Relaxed structures from a DFT study of a Si vacancy near the interface of pseudomorphic Si on Si0.75Ge0.25(001)

They can include metastable forms and reference structures, such as a clean host or a free molecule. Learned potentials proposed many of the starting structures, and made any amorphous part.

A periodic cell (Ge30Si209, charge +1, net moment 1 μB), relaxed in r2SCAN:
239
Lattice="12.287 0 0 0 12.287 0 0 0 32.6992" pbc="T T T"
Si 7.99 0.6 0.697
Si 11.673 1.868 0.704
Si 3.067 3.057 0.72
Si 6.744 4.323 0.7
Ge 10.441 5.523 0.725
Si 1.847 6.743 0.718
Si 5.521 7.995 0.716
Ge 9.207 9.216 0.723
Ge 0.636 10.402 0.7
Si 4.31 11.669 0.723
Ge 0.014 0.023 2.089
Si 3.693 1.224 2.082
Ge 7.379 2.463 2.084
Si 11.072 3.666 2.109
Si 2.43 4.894 2.064
Si 6.163 6.163 2.058
Si 9.842 7.375 2.122
Si 1.242 8.557 2.11
Si 4.902 9.826 2.089
Si 8.553 11.077 2.089
Ge 4.288 5.549 3.433
Si 7.985 6.773 3.432
Si 1.88 0.616 3.461
Si 5.52 1.814 3.453
Si 9.248 3.057 3.47
Si 0.61 4.318 3.457
Si 11.688 7.969 3.472
Si 3.067 9.222 3.461
Si 6.733 10.449 3.454
Ge 10.404 11.675 3.49
Si 6.143 0.004 4.824
Ge 8.612 4.923 4.838
Si 0.006 6.14 4.848
Si 3.645 7.39 4.828
Si 7.362 8.598 4.777
Si 11.073 9.802 4.817
Si 2.485 11.078 4.813
Si 9.81 1.255 4.879
Ge 1.22 2.458 4.855
Ge 4.914 3.661 4.86
Si 7.958 0.649 6.199
Si 11.641 1.845 6.249
Si 6.769 4.295 6.237
Si 10.477 5.518 6.231
Si 1.842 6.755 6.21
Ge 5.529 7.961 6.183
Ge 9.217 9.169 6.182
Ge 0.621 10.47 6.206
Si 4.299 11.727 6.178
Si 3.058 3.081 6.258
Si 12.278 0.035 7.621
Si 3.688 1.241 7.587
Si 7.368 2.466 7.587
Si 11.057 3.686 7.61
Si 2.451 4.926 7.591
Si 6.136 6.112 7.592
Si 9.809 7.319 7.587
Si 1.223 8.593 7.564
Ge 4.926 9.883 7.569
Ge 8.612 11.084 7.585
Si 5.524 1.879 8.938
Si 4.3 5.5 8.945
Si 7.973 6.713 8.937
Si 1.851 0.642 8.953
Si 9.204 3.064 8.958
Si 0.619 4.309 8.961
Ge 11.659 7.995 8.959
Ge 3.043 9.251 8.976
Si 6.768 10.457 8.964
Si 10.457 11.692 8.994
Ge 6.172 0.041 10.33
Si 9.803 1.238 10.336
Si 1.265 2.48 10.311
Si 4.908 3.686 10.333
Si 8.558 4.891 10.309
Si 0.02 6.138 10.328
Ge 7.377 8.586 10.329
Ge 3.69 7.342 10.355
Si 11.05 9.857 10.358
Si 2.407 11.116 10.35
Ge 11.697 1.814 11.68
Si 3.075 3.092 11.707
Si 6.739 4.3 11.703
Ge 10.413 5.562 11.67
Si 1.821 6.743 11.723
Si 5.54 7.947 11.736
Si 9.218 9.246 11.717
Si 0.611 10.441 11.707
Ge 4.285 11.722 11.74
Si 7.996 0.646 11.757
Si 1.245 8.603 13.049
Si 3.665 1.313 13.141
Si 7.349 2.505 13.109
Ge 11.06 3.693 13.093
Si 2.47 4.919 13.075
Si 6.134 6.113 13.1
Si 9.781 7.403 13.067
Ge 4.922 9.808 13.114
Si 8.606 11.077 13.084
Si 0.007 12.249 13.085
Si 1.847 0.573 14.429
Si 9.187 3.095 14.447
Si 0.653 4.302 14.428
Si 4.279 5.542 14.444
Si 7.967 6.76 14.44
Ge 11.656 8.014 14.421
Si 10.454 11.658 14.433
Si 3.042 9.194 14.46
Si 6.793 10.453 14.461
Ge 5.506 1.946 14.61
Ge 9.829 1.23 15.809
Ge 1.287 2.451 15.796
Si 8.536 4.905 15.793
Ge 12.281 6.117 15.825
Si 3.678 7.359 15.799
Si 7.375 8.599 15.808
Si 11.048 9.854 15.826
Si 2.46 11.043 15.806
Si 6.151 12.27 15.842
Si 6.695 4.214 17.12
Si 5.526 7.968 17.147
Si 7.982 0.569 17.204
Si 11.695 1.837 17.207
Si 3.175 3.049 17.157
Si 10.391 5.492 17.183
Si 1.868 6.752 17.186
Si 9.216 9.197 17.167
Si 0.62 10.437 17.163
Si 4.309 11.626 17.167
Si 3.741 1.204 18.506
Si 7.359 2.429 18.51
Si 11.057 3.673 18.529
Si 2.519 4.899 18.493
Si 6.108 6.088 18.463
Si 9.822 7.351 18.517
Si 1.233 8.593 18.522
Si 4.919 9.794 18.526
Si 8.61 11.023 18.54
Si 0.017 12.271 18.529
Si 7.974 6.713 19.842
Si 1.86 0.613 19.864
Si 5.547 1.816 19.895
Si 9.214 3.053 19.875
Si 0.641 4.274 19.85
Si 4.315 5.513 19.886
Si 11.677 7.965 19.866
Si 3.076 9.197 19.878
Si 6.759 10.415 19.88
Si 10.454 11.649 19.88
Si 9.83 1.205 21.224
Si 1.243 2.445 21.22
Si 4.924 3.666 21.232
Si 8.597 4.894 21.218
Si 0.022 6.125 21.209
Si 3.69 7.357 21.232
Si 7.362 8.561 21.213
Si 11.066 9.805 21.226
Si 2.476 11.049 21.221
Si 6.155 12.258 21.238
Si 7.994 0.59 22.585
Si 11.678 1.83 22.571
Si 3.079 3.059 22.583
Si 6.764 4.28 22.585
Si 10.457 5.506 22.56
Si 1.85 6.741 22.58
Si 5.533 7.965 22.583
Si 9.216 9.183 22.565
Si 0.624 10.432 22.571
Si 4.309 11.657 22.585
Si 3.691 1.214 23.933
Si 7.379 2.437 23.934
Si 11.063 3.67 23.925
Si 2.461 4.9 23.934
Si 6.149 6.124 23.935
Si 9.84 7.349 23.921
Si 1.237 8.588 23.927
Si 4.921 9.812 23.933
Si 8.606 11.03 23.927
Si 0.005 12.273 23.925
Si 1.845 0.603 25.282
Si 5.534 1.828 25.285
Si 9.221 3.055 25.283
Si 0.617 4.288 25.283
Si 4.305 5.514 25.285
Si 7.997 6.738 25.28
Si 11.679 7.974 25.278
Si 3.078 9.202 25.283
Si 6.763 10.426 25.285
Si 10.449 11.654 25.279
Si 9.834 1.213 26.636
Si 1.231 2.446 26.637
Si 4.919 3.671 26.637
Si 8.605 4.897 26.637
Si 0.003 6.132 26.636
Si 3.69 7.359 26.634
Si 7.382 8.584 26.633
Si 11.064 9.816 26.635
Si 2.461 11.047 26.634
Si 6.147 12.271 26.636
Si 7.987 0.602 27.988
Si 11.676 1.833 27.991
Si 3.076 3.062 27.989
Si 6.759 4.286 27.99
Si 10.446 5.516 27.988
Si 1.848 6.749 27.987
Si 5.536 7.972 27.982
Si 9.22 9.206 27.989
Si 0.62 10.433 27.986
Si 4.302 11.662 27.989
Si 3.689 1.221 29.345
Si 7.371 2.444 29.345
Si 11.061 3.677 29.348
Si 2.462 4.908 29.34
Si 6.14 6.13 29.34
Si 9.828 7.359 29.338
Si 1.236 8.593 29.34
Si 4.922 9.815 29.333
Si 8.604 11.051 29.343
Si 0.008 12.277 29.34
Si 1.847 0.607 30.698
Si 5.528 1.836 30.705
Si 9.212 3.061 30.697
Si 0.623 4.296 30.695
Si 4.298 5.523 30.702
Si 7.979 6.751 30.688
Si 11.674 7.974 30.683
Si 3.085 9.202 30.692
Si 6.756 10.438 30.692
Si 10.451 11.673 30.691
Si 8.577 4.906 32.036
Si 0.021 6.147 32.042
Si 7.345 8.588 32.039
Si 11.057 9.819 32.018
Si 2.498 11.055 32.036
Si 9.836 1.224 32.056
Si 1.233 2.454 32.051
Si 4.904 3.681 32.06
Si 3.686 7.365 32.063
Si 6.145 12.277 32.054

A periodic cell (Ge30Si209, charge +2), relaxed in r2SCAN:
239
Lattice="12.287 0 0 0 12.287 0 0 0 32.6992" pbc="T T T"
Si 7.991 0.598 0.696
Si 11.674 1.865 0.702
Si 3.068 3.054 0.719
Si 6.744 4.32 0.699
Ge 10.441 5.519 0.723
Si 1.848 6.74 0.716
Si 5.522 7.992 0.714
Ge 9.208 9.213 0.721
Ge 0.637 10.399 0.698
Si 4.312 11.666 0.723
Ge 0.015 0.019 2.086
Si 3.694 1.22 2.08
Ge 7.379 2.458 2.082
Si 11.072 3.662 2.107
Si 2.43 4.89 2.061
Si 6.163 6.16 2.055
Si 9.842 7.371 2.119
Si 1.243 8.553 2.107
Si 4.904 9.822 2.087
Si 8.554 11.073 2.087
Ge 4.289 5.542 3.429
Si 7.987 6.767 3.428
Si 1.882 0.608 3.457
Si 5.522 1.807 3.451
Si 9.248 3.049 3.468
Si 0.611 4.311 3.453
Si 11.69 7.962 3.466
Si 3.069 9.215 3.457
Si 6.736 10.442 3.452
Ge 10.406 11.669 3.486
Ge 1.222 2.45 4.848
Ge 8.612 4.917 4.833
Si 0.006 6.132 4.842
Si 3.646 7.382 4.822
Si 7.366 8.59 4.775
Si 11.075 9.794 4.811
Si 2.487 11.069 4.808
Si 6.145 12.282 4.821
Si 9.811 1.245 4.877
Ge 4.915 3.654 4.855
Si 7.96 0.637 6.197
Si 11.644 1.836 6.242
Si 6.771 4.285 6.231
Si 10.478 5.509 6.223
Si 1.843 6.744 6.202
Ge 5.532 7.949 6.176
Ge 9.224 9.158 6.179
Ge 0.623 10.459 6.199
Si 4.3 11.717 6.173
Si 3.059 3.071 6.252
Si 12.279 0.023 7.611
Si 3.687 1.23 7.581
Si 7.371 2.456 7.581
Si 11.059 3.678 7.599
Si 2.452 4.915 7.584
Si 6.139 6.103 7.585
Si 9.818 7.309 7.585
Si 1.222 8.578 7.556
Ge 4.929 9.87 7.563
Ge 8.616 11.068 7.584
Si 1.849 0.629 8.943
Si 5.525 1.868 8.927
Si 9.211 3.052 8.948
Si 4.303 5.487 8.935
Si 7.979 6.704 8.928
Si 0.618 4.3 8.95
Ge 11.668 7.983 8.963
Ge 3.043 9.235 8.963
Si 6.767 10.439 8.961
Si 10.463 11.678 8.987
Ge 6.173 0.028 10.319
Si 9.809 1.227 10.326
Si 1.255 2.468 10.297
Si 4.911 3.673 10.322
Si 8.572 4.883 10.294
Si 0.032 6.117 10.336
Ge 3.695 7.325 10.348
Ge 7.384 8.567 10.332
Si 2.399 11.095 10.336
Si 11.054 9.846 10.357
Si 8.002 0.63 11.737
Ge 11.695 1.806 11.678
Si 3.069 3.074 11.68
Si 6.751 4.291 11.676
Ge 10.416 5.555 11.668
Si 1.841 6.732 11.731
Si 5.534 7.938 11.735
Si 9.222 9.241 11.716
Si 0.611 10.429 11.707
Ge 4.282 11.689 11.71
Si 3.63 1.274 13.096
Si 7.367 2.501 13.081
Ge 11.056 3.686 13.091
Si 2.48 4.875 13.089
Si 6.168 6.091 13.098
Si 9.793 7.402 13.062
Si 1.25 8.588 13.053
Ge 4.926 9.796 13.117
Si 8.606 11.074 13.082
Si 0.002 12.238 13.083
Si 1.84 0.55 14.428
Si 0.645 4.289 14.435
Si 4.308 5.532 14.425
Si 7.983 6.777 14.441
Ge 11.66 8.011 14.426
Si 10.45 11.656 14.434
Ge 5.494 1.883 14.478
Si 9.183 3.097 14.451
Si 3.053 9.166 14.457
Si 6.789 10.469 14.458
Si 6.136 0.005 15.847
Ge 9.825 1.232 15.808
Ge 1.278 2.433 15.8
Si 8.55 4.923 15.795
Ge 0 6.114 15.827
Si 3.699 7.324 15.828
Si 7.377 8.615 15.812
Si 11.048 9.854 15.826
Si 2.461 11.019 15.81
Si 7.972 0.594 17.2
Si 11.683 1.839 17.213
Si 3.134 3.059 17.178
Si 6.733 4.302 17.166
Si 10.398 5.506 17.191
Si 1.864 6.754 17.198
Si 5.536 7.99 17.16
Si 9.216 9.211 17.171
Si 0.615 10.44 17.168
Si 4.296 11.642 17.168
Si 3.733 1.216 18.513
Si 7.342 2.452 18.507
Si 11.054 3.681 18.533
Si 2.508 4.909 18.513
Si 6.117 6.136 18.507
Si 9.823 7.366 18.523
Si 1.233 8.602 18.529
Si 4.917 9.815 18.532
Si 8.601 11.041 18.538
Si 0.013 12.277 18.533
Si 1.85 0.624 19.871
Si 5.54 1.833 19.899
Si 9.206 3.071 19.876
Si 0.629 4.283 19.865
Si 4.311 5.527 19.9
Si 7.989 6.74 19.87
Si 11.677 7.976 19.873
Si 3.074 9.21 19.883
Si 6.757 10.431 19.885
Si 10.447 11.662 19.881
Si 9.824 1.218 21.225
Si 1.239 2.455 21.23
Si 4.92 3.679 21.242
Si 8.596 4.906 21.23
Si 0.016 6.137 21.219
Si 3.686 7.372 21.241
Si 7.364 8.585 21.229
Si 11.062 9.818 21.23
Si 2.474 11.061 21.226
Si 6.153 12.273 21.241
Si 7.992 0.603 22.59
Si 11.671 1.841 22.576
Si 3.076 3.069 22.59
Si 6.762 4.29 22.593
Si 10.455 5.516 22.573
Si 1.847 6.752 22.587
Si 5.531 7.978 22.59
Si 9.218 9.199 22.577
Si 0.62 10.444 22.574
Si 4.306 11.669 22.589
Si 3.688 1.224 23.939
Si 7.378 2.447 23.94
Si 11.061 3.679 23.934
Si 2.459 4.911 23.94
Si 6.147 6.135 23.941
Si 9.836 7.361 23.929
Si 1.233 8.6 23.932
Si 4.919 9.824 23.937
Si 8.604 11.044 23.935
Si 0.001 12.283 23.929
Si 1.842 0.612 25.286
Si 5.532 1.835 25.289
Si 9.22 3.063 25.289
Si 0.617 4.296 25.289
Si 4.304 5.522 25.29
Si 7.995 6.747 25.286
Si 11.677 7.982 25.284
Si 3.075 9.211 25.286
Si 6.761 10.435 25.289
Si 10.447 11.664 25.285
Si 9.832 1.221 26.642
Si 1.23 2.453 26.642
Si 4.918 3.678 26.64
Si 8.603 4.904 26.642
Si 0.002 6.139 26.64
Si 3.688 7.367 26.637
Si 7.38 8.591 26.637
Si 11.062 9.823 26.639
Si 2.458 11.055 26.637
Si 6.145 12.279 26.64
Si 7.986 0.607 27.992
Si 11.676 1.838 27.994
Si 3.076 3.066 27.992
Si 6.758 4.291 27.993
Si 10.445 5.52 27.991
Si 1.848 6.754 27.99
Si 5.535 7.977 27.985
Si 9.219 9.21 27.992
Si 0.619 10.438 27.99
Si 4.3 11.667 27.992
Si 3.688 1.225 29.347
Si 7.37 2.448 29.347
Si 2.461 4.912 29.341
Si 6.138 6.134 29.341
Si 9.827 7.363 29.34
Si 1.234 8.597 29.343
Si 4.92 9.819 29.335
Si 8.603 11.054 29.345
Si 0.007 12.281 29.343
Si 11.06 3.681 29.35
Si 1.848 0.608 30.699
Si 5.528 1.837 30.706
Si 9.212 3.062 30.698
Si 0.624 4.297 30.696
Si 4.298 5.524 30.702
Si 7.979 6.752 30.689
Si 11.674 7.975 30.684
Si 3.085 9.203 30.693
Si 6.756 10.439 30.692
Si 10.45 11.674 30.692
Si 8.576 4.905 32.035
Si 0.02 6.147 32.042
Si 7.344 8.588 32.038
Si 11.057 9.819 32.018
Si 2.498 11.055 32.036
Si 9.835 1.224 32.056
Si 1.233 2.454 32.051
Si 4.904 3.681 32.06
Si 3.685 7.365 32.062
Si 6.145 12.277 32.054

A periodic cell (Ge30Si209, charge +2), relaxed in r2SCAN:
239
Lattice="12.287 0 0 0 12.287 0 0 0 32.6992" pbc="T T T"
Si 7.999 0.602 0.689
Si 11.681 1.87 0.692
Si 3.075 3.06 0.71
Si 6.751 4.325 0.69
Ge 10.448 5.524 0.715
Si 1.855 6.749 0.708
Si 5.529 7.999 0.705
Ge 9.214 9.219 0.712
Ge 0.644 10.405 0.688
Si 4.317 11.672 0.713
Si 2.437 4.895 2.05
Si 6.171 6.165 2.045
Ge 0.024 0.025 2.078
Si 3.701 1.225 2.072
Ge 7.385 2.462 2.074
Si 11.077 3.663 2.098
Si 9.849 7.377 2.108
Si 1.251 8.563 2.099
Si 4.912 9.83 2.077
Si 8.564 11.078 2.081
Si 5.529 1.81 3.444
Si 0.618 4.313 3.44
Ge 4.297 5.546 3.416
Si 7.995 6.77 3.417
Si 3.08 9.222 3.448
Si 6.744 10.447 3.442
Si 1.89 0.612 3.452
Si 9.255 3.049 3.461
Si 11.697 7.967 3.456
Ge 10.42 11.671 3.482
Si 6.154 -0.001 4.818
Ge 1.227 2.457 4.841
Ge 4.922 3.658 4.845
Ge 8.621 4.919 4.822
Si 0.013 6.134 4.825
Si 3.655 7.385 4.81
Si 7.374 8.595 4.761
Si 11.094 9.796 4.809
Si 2.5 11.075 4.805
Si 9.819 1.246 4.874
Si 7.967 0.633 6.198
Si 11.65 1.838 6.237
Si 3.069 3.074 6.244
Si 6.777 4.289 6.218
Si 10.489 5.512 6.209
Si 1.85 6.741 6.184
Ge 5.542 7.95 6.161
Ge 9.231 9.163 6.163
Ge 0.648 10.454 6.202
Si 4.315 11.72 6.174
Si 0.011 0.024 7.599
Si 3.696 1.238 7.58
Si 7.379 2.465 7.575
Si 11.066 3.689 7.594
Si 2.454 4.919 7.571
Si 6.148 6.105 7.573
Si 9.829 7.318 7.563
Si 1.247 8.559 7.556
Ge 4.941 9.861 7.558
Ge 8.625 11.059 7.586
Si 1.862 0.626 8.937
Si 5.547 1.862 8.925
Si 9.214 3.055 8.941
Si 0.629 4.301 8.943
Si 4.309 5.49 8.919
Si 7.991 6.714 8.904
Ge 11.673 7.987 8.944
Ge 3.075 9.212 8.971
Si 6.768 10.431 8.966
Si 10.481 11.684 8.968
Ge 6.181 0.02 10.319
Si 9.829 1.233 10.305
Si 1.269 2.467 10.29
Si 4.902 3.688 10.316
Si 8.569 4.915 10.293
Si 0.035 6.132 10.309
Ge 7.395 8.542 10.348
Si 11.069 9.856 10.337
Si 2.413 11.071 10.316
Ge 3.753 7.292 10.396
Si 6.744 4.298 11.633
Si 8.025 0.659 11.701
Ge 11.706 1.817 11.67
Si 3.081 3.054 11.679
Ge 10.428 5.569 11.658
Si 1.832 6.733 11.712
Si 9.235 9.271 11.694
Si 0.618 10.437 11.695
Ge 4.279 11.65 11.683
Si 5.634 7.809 11.827
Si 7.383 2.528 13.045
Si 2.498 4.906 13.037
Si 9.759 7.417 13.033
Si 1.242 8.596 13.033
Si 3.66 1.227 13.067
Ge 11.077 3.706 13.081
Ge 4.951 9.738 13.11
Si 8.608 11.097 13.068
Si 0.015 12.25 13.074
Si 1.849 0.579 14.42
Ge 5.535 1.848 14.424
Si 9.192 3.119 14.435
Si 0.671 4.304 14.436
Si 7.945 6.821 14.402
Ge 11.647 8.024 14.422
Si 10.452 11.678 14.418
Si 4.261 5.526 14.462
Si 3.038 9.197 14.453
Si 6.796 10.473 14.454
Si 8.548 4.962 15.749
Ge 9.813 1.246 15.799
Ge 1.252 2.444 15.806
Si 4.955 3.728 15.795
Ge 0.016 6.136 15.812
Si 3.711 7.385 15.79
Si 7.361 8.623 15.79
Si 11.04 9.873 15.813
Si 2.457 11.052 15.796
Si 6.144 12.278 15.819
Si 7.959 0.613 17.184
Si 11.667 1.856 17.192
Si 3.104 3.101 17.171
Si 6.768 4.328 17.168
Si 10.404 5.541 17.153
Si 1.878 6.761 17.186
Si 5.537 8.004 17.162
Si 9.222 9.219 17.16
Si 0.614 10.46 17.156
Si 4.296 11.671 17.154
Si 0.002 0.008 18.522
Si 3.709 1.239 18.508
Si 7.373 2.473 18.517
Si 11.041 3.703 18.514
Si 2.476 4.925 18.531
Si 6.147 6.164 18.52
Si 9.826 7.382 18.514
Si 1.24 8.621 18.51
Si 4.913 9.842 18.518
Si 8.589 11.059 18.521
Si 1.852 0.634 19.859
Si 5.537 1.855 19.874
Si 9.212 3.078 19.875
Si 0.608 4.318 19.863
Si 4.314 5.543 19.883
Si 7.989 6.77 19.875
Si 11.682 7.989 19.861
Si 3.077 9.229 19.873
Si 6.756 10.447 19.876
Si 10.445 11.672 19.866
Si 6.15 0.009 21.223
Si 9.83 1.232 21.22
Si 1.228 2.47 21.214
Si 4.92 3.695 21.228
Si 8.603 4.924 21.224
Si 0.005 6.155 21.222
Si 3.689 7.386 21.227
Si 7.374 8.609 21.23
Si 11.062 9.834 21.218
Si 2.465 11.076 21.218
Si 7.992 0.618 22.577
Si 11.675 1.848 22.569
Si 3.071 3.084 22.571
Si 6.764 4.307 22.579
Si 10.448 5.537 22.573
Si 1.848 6.768 22.576
Si 5.533 7.995 22.58
Si 9.222 9.22 22.576
Si 0.621 10.455 22.568
Si 4.307 11.684 22.574
Si 0.003 0.008 23.924
Si 3.687 1.239 23.923
Si 7.378 2.462 23.927
Si 11.062 3.692 23.924
Si 2.46 4.923 23.927
Si 6.148 6.15 23.929
Si 9.836 7.378 23.928
Si 1.233 8.612 23.925
Si 4.92 9.84 23.927
Si 8.608 11.064 23.929
Si 1.847 0.622 25.277
Si 5.532 1.849 25.276
Si 9.221 3.075 25.279
Si 0.618 4.306 25.278
Si 4.305 5.534 25.278
Si 7.994 6.762 25.279
Si 11.679 7.994 25.278
Si 3.078 9.224 25.277
Si 6.764 10.449 25.279
Si 10.451 11.68 25.281
Si 6.146 0.005 26.629
Si 9.836 1.235 26.634
Si 1.234 2.465 26.631
Si 4.92 3.69 26.628
Si 8.605 4.917 26.631
Si 0.004 6.15 26.631
Si 3.691 7.379 26.626
Si 7.38 8.605 26.629
Si 11.065 9.836 26.632
Si 2.463 11.067 26.629
Si 7.989 0.618 27.982
Si 11.681 1.85 27.986
Si 3.08 3.077 27.982
Si 6.761 4.301 27.983
Si 10.448 5.53 27.982
Si 1.851 6.763 27.98
Si 5.536 7.987 27.976
Si 9.222 9.221 27.983
Si 0.623 10.449 27.981
Si 4.305 11.678 27.983
Si 0.011 0.005 29.333
Si 3.693 1.235 29.337
Si 7.373 2.458 29.337
Si 11.065 3.692 29.343
Si 2.466 4.922 29.332
Si 6.142 6.144 29.332
Si 9.83 7.372 29.331
Si 1.238 8.607 29.333
Si 4.924 9.829 29.326
Si 8.606 11.065 29.335
Si 1.853 0.617 30.689
Si 5.534 1.845 30.698
Si 9.217 3.07 30.689
Si 0.63 4.306 30.688
Si 4.304 5.532 30.694
Si 7.983 6.76 30.68
Si 11.678 7.983 30.675
Si 3.089 9.211 30.683
Si 6.761 10.447 30.683
Si 10.455 11.682 30.681
Si 9.841 1.23 32.047
Si 1.24 2.461 32.042
Si 8.581 4.912 32.026
Si 0.026 6.155 32.035
Si 7.35 8.596 32.029
Si 11.062 9.828 32.008
Si 2.503 11.064 32.026
Si 6.152 12.285 32.046
Si 4.91 3.688 32.051
Si 3.691 7.374 32.053

A periodic cell (Ge30Si209, charge -1, net moment 1 μB), relaxed in r2SCAN:
239
Lattice="12.287 0 0 0 12.287 0 0 0 32.6992" pbc="T T T"
Si 7.994 0.591 0.703
Si 11.675 1.857 0.71
Si 3.07 3.048 0.726
Si 6.747 4.313 0.704
Ge 10.444 5.511 0.732
Si 1.85 6.734 0.723
Si 5.526 7.986 0.719
Ge 9.211 9.207 0.729
Ge 0.638 10.393 0.707
Si 4.313 11.66 0.729
Ge 0.013 0.009 2.101
Si 3.692 1.211 2.092
Ge 7.378 2.449 2.094
Si 11.068 3.648 2.12
Si 2.428 4.881 2.072
Si 6.164 6.15 2.064
Si 9.842 7.361 2.131
Si 1.242 8.544 2.119
Si 4.905 9.813 2.096
Si 8.554 11.064 2.1
Ge 4.289 5.528 3.442
Si 7.986 6.752 3.443
Si 1.88 0.596 3.476
Si 5.52 1.793 3.467
Si 9.245 3.033 3.488
Si 0.607 4.296 3.467
Si 11.688 7.949 3.483
Si 3.07 9.202 3.47
Si 6.735 10.428 3.467
Ge 10.404 11.653 3.508
Si 3.644 7.365 4.838
Si 7.361 8.572 4.792
Si 11.072 9.775 4.836
Si 2.488 11.053 4.826
Si 6.14 12.266 4.842
Si 9.801 1.226 4.904
Ge 1.214 2.436 4.872
Ge 4.91 3.638 4.875
Ge 8.607 4.9 4.856
Si 0 6.113 4.86
Si 7.95 0.608 6.232
Si 1.839 6.72 6.218
Ge 5.526 7.93 6.199
Ge 9.215 9.134 6.205
Ge 0.626 10.436 6.221
Si 4.299 11.694 6.2
Si 11.633 1.818 6.271
Si 3.055 3.051 6.277
Si 6.763 4.264 6.257
Si 10.472 5.489 6.252
Si 12.281 0 7.632
Si 3.685 1.21 7.608
Si 7.358 2.433 7.612
Si 11.047 3.659 7.638
Si 2.447 4.895 7.611
Si 6.125 6.079 7.612
Si 9.801 7.284 7.619
Si 1.223 8.548 7.577
Ge 4.921 9.843 7.593
Ge 8.596 11.029 7.624
Si 1.846 0.607 8.972
Si 5.518 1.84 8.969
Si 9.19 3.033 8.989
Si 0.617 4.274 8.985
Si 4.294 5.458 8.975
Si 7.957 6.673 8.966
Ge 11.664 7.953 8.982
Ge 3.036 9.196 8.995
Si 6.749 10.39 9.018
Si 10.461 11.653 9.001
Si 9.806 1.191 10.338
Si 1.271 2.447 10.34
Si 8.519 4.856 10.349
Si 4.899 3.645 10.371
Si 0.02 6.097 10.364
Ge 3.686 7.292 10.395
Ge 7.336 8.5 10.407
Si 11.045 9.818 10.373
Si 2.407 11.065 10.353
Ge 6.166 12.277 10.354
Ge 11.688 1.789 11.69
Ge 10.389 5.535 11.678
Si 9.211 9.205 11.733
Si 0.606 10.415 11.718
Ge 4.261 11.678 11.748
Si 8.01 0.611 11.758
Si 3.075 3.04 11.753
Si 6.715 4.236 11.773
Si 1.823 6.697 11.771
Si 5.501 7.816 11.861
Si 7.316 2.402 13.129
Ge 11.011 3.664 13.095
Si 2.457 4.868 13.137
Si 9.753 7.366 13.087
Si 1.236 8.58 13.067
Ge 4.923 9.764 13.128
Si 8.611 11.041 13.084
Si 0.022 12.232 13.099
Si 3.736 1.257 13.164
Si 6.028 5.937 13.294
Si 1.869 0.585 14.422
Si 9.147 3.068 14.445
Si 0.591 4.282 14.414
Ge 11.637 7.999 14.434
Si 10.455 11.651 14.432
Si 7.943 6.705 14.473
Si 3.038 9.176 14.478
Si 6.804 10.422 14.472
Ge 5.486 2.043 14.694
Si 4.135 5.269 14.784
Ge 9.842 1.231 15.809
Ge 1.303 2.479 15.791
Si 8.585 4.889 15.827
Ge 0.017 6.12 15.836
Si 3.663 7.343 15.832
Si 7.381 8.573 15.81
Si 11.051 9.856 15.829
Si 2.472 11.052 15.804
Si 6.172 12.277 15.762
Si 3.319 3.386 16.807
Si 6.726 4.262 17.119
Si 4.334 11.705 17.124
Si 7.971 0.589 17.174
Si 11.713 1.872 17.184
Si 10.42 5.511 17.184
Si 1.85 6.82 17.223
Si 5.523 7.993 17.156
Si 9.216 9.21 17.167
Si 0.62 10.478 17.158
Si 3.783 1.416 18.302
Si 0.035 0.034 18.514
Si 7.399 2.471 18.492
Si 11.08 3.696 18.53
Si 2.515 4.936 18.453
Si 6.152 6.124 18.477
Si 9.836 7.372 18.519
Si 1.221 8.656 18.536
Si 4.924 9.858 18.499
Si 8.618 11.057 18.522
Si 1.936 0.72 19.748
Si 5.547 1.874 19.82
Si 0.667 4.316 19.828
Si 9.234 3.073 19.864
Si 4.319 5.553 19.851
Si 7.984 6.761 19.852
Si 11.676 8.004 19.873
Si 3.091 9.25 19.862
Si 6.768 10.453 19.864
Si 10.471 11.687 19.862
Si 6.151 0.027 21.191
Si 9.85 1.237 21.217
Si 1.266 2.479 21.185
Si 4.935 3.704 21.197
Si 8.615 4.922 21.206
Si 0.035 6.153 21.196
Si 3.705 7.395 21.207
Si 7.383 8.608 21.213
Si 11.073 9.849 21.221
Si 2.502 11.138 21.155
Si 11.707 1.856 22.548
Si 10.469 5.537 22.548
Si 0.653 10.49 22.529
Si 7.996 0.628 22.556
Si 3.096 3.09 22.556
Si 6.773 4.31 22.562
Si 1.866 6.777 22.561
Si 5.543 8 22.568
Si 9.227 9.229 22.568
Si 4.321 11.699 22.556
Si 0.021 0.017 23.912
Si 3.703 1.247 23.916
Si 7.387 2.467 23.917
Si 11.081 3.695 23.907
Si 2.476 4.929 23.914
Si 6.159 6.152 23.918
Si 9.851 7.379 23.909
Si 1.254 8.634 23.895
Si 4.928 9.848 23.912
Si 8.608 11.073 23.918
Si 1.861 0.627 25.271
Si 5.545 1.851 25.273
Si 9.235 3.076 25.265
Si 0.632 4.312 25.268
Si 4.317 5.536 25.272
Si 8.007 6.762 25.267
Si 11.695 8.006 25.256
Si 3.088 9.229 25.267
Si 6.768 10.453 25.273
Si 10.46 11.685 25.265
Si 6.152 0.005 26.63
Si 9.844 1.236 26.628
Si 1.242 2.468 26.628
Si 4.928 3.691 26.627
Si 8.615 4.915 26.623
Si 0.015 6.157 26.618
Si 3.698 7.381 26.621
Si 7.387 8.604 26.622
Si 11.071 9.839 26.621
Si 2.47 11.068 26.626
Si 7.997 0.616 27.981
Si 11.687 1.849 27.984
Si 3.086 3.075 27.984
Si 6.77 4.299 27.982
Si 10.457 5.531 27.976
Si 1.857 6.763 27.978
Si 5.543 7.985 27.975
Si 9.228 9.219 27.979
Si 0.627 10.448 27.978
Si 4.31 11.675 27.986
Si 0.013 0.001 29.336
Si 3.694 1.231 29.343
Si 7.377 2.453 29.341
Si 11.068 3.689 29.342
Si 2.468 4.918 29.336
Si 6.146 6.139 29.334
Si 9.834 7.369 29.331
Si 1.24 8.603 29.335
Si 4.927 9.824 29.331
Si 8.609 11.06 29.338
Si 1.853 0.609 30.698
Si 5.535 1.839 30.705
Si 9.22 3.064 30.694
Si 0.63 4.299 30.695
Si 4.305 5.526 30.701
Si 7.986 6.753 30.686
Si 11.679 7.976 30.681
Si 3.09 9.205 30.692
Si 6.763 10.44 30.691
Si 10.456 11.675 30.689
Si 8.579 4.904 32.037
Si 0.023 6.145 32.045
Si 7.349 8.586 32.04
Si 11.06 9.818 32.02
Si 2.5 11.053 32.04
Si 9.838 1.222 32.058
Si 1.235 2.452 32.055
Si 4.907 3.679 32.063
Si 3.688 7.364 32.065
Si 6.149 12.275 32.058
